PdAsN (P213) | WC (remark: doubtful: it includes the strain energy of another functional's geometry) | energy of mixing ΔE_mix (reference states: PdN₂ and PdAs₂, both in space group Pa3̄) 150.8 meV/atom